With HSE12s, we obtain for a Ge_Si center (6-fold site) in trigonal Ti2MoC2Si (space group P3m1) (1-in-8 replacement) a density of states N(E) averaged over approximately EF ± 0.4 eV of 0.313 states/eV per atom.

With HSE06, we obtain for an In_Au center in tetragonal Pt-Au-Cu compound Pt9AuCu2 (space group P4/mmm) (1-in-4 replacement) a density of states N(E) averaged over approximately EF ± 0.4 eV of 0.604 states/eV per atom.

With HISS, we obtain for a neutral V_Sc center in tetragonal Sr-Sc-Pt-Zn compound Sr2ScPt4Zn3 (space group P-4m2) (40 atoms/cell) a density of states N(E) averaged over approximately EF ± 0.4 eV of 0.299 states/eV per atom.

Calculations on triclinic Ag3As2O8 (space group P-1) with r2SCAN yield a density of states N(E) averaged over approximately EF ± 0.4 eV of 0.315 states/eV per atom.

Calculations on hexagonal Co-Cu-In compound CoCuIn2 (space group P6/mmm) with r2SCAN+rVV10 yield a density of states N(E) averaged over approximately EF ± 0.4 eV of 0.358 states/eV per atom, a spin polarization ratio near the Fermi energy of -26.40 % and a largest single-site spin moment (m_max) of 1.632 Bohr magnetons.

Calculations on Si substituting for As in ScPd4As2 (space group P42/mnm) (1 in 8) with r2SCAN yield a density of states N(E) averaged over approximately EF ± 0.4 eV of 0.541 states/eV per atom.

Calculations on cubic calcium aluminum iron oxide Ca6AlFeO2 (space group Fm-3m) with LDA+U yield a density of states N(E) averaged over approximately EF ± 0.4 eV of 0.952 states/eV per atom, a spin polarization ratio near the Fermi energy of -38.72 % and a largest single-site spin moment (m_max) of 3.205 Bohr magnetons.

Calculations on orthorhombic Y-Pt-Al-Sn compound Y2Pt4Al3Sn (space group C222) with HSE06 yield a density of states N(E) averaged over approximately EF ± 0.4 eV of 0.356 states/eV per atom.

With LDA, we obtain for orthorhombic Cs2ZnCl3F2 (space group Amm2) (remark: doubtful: it relaxed to a cell whose proportions differ from the given one's by over 8%) a density of states N(E) averaged over approximately EF ± 0.4 eV of 0.735 states/eV per atom and an enthalpy of mixing ΔH_mix from the P4/mmm end members Cs2ZnF5 and Cs2ZnCl5 of -12.17 meV/atom.

With r2SCAN, we obtain for cubic copper indium aluminum oxide CuIn4AlO8 (space group F-43m) a density of states N(E) averaged over approximately EF ± 0.4 eV of 0.388 states/eV per atom, a spin polarization ratio near the Fermi energy of -37.68 % and a largest single-site spin moment (m_max) of 0.177 Bohr magnetons.

With r2SCAN, we obtain for a Ca_Ba center (site 2 of 2) in trigonal barium scandium bismuth oxide Ba3Sc2BiO9 (space group P-3m1) (1-in-6 replacement) a density of states N(E) averaged over approximately EF ± 0.4 eV of 0.603 states/eV per atom.

Calculations on Ti substituting for Mo (14-fold site) in Mo5Al3 (space group C2/c) (1 in 20) with PBEsol yield a density of states N(E) averaged over approximately EF ± 0.4 eV of 0.581 states/eV per atom.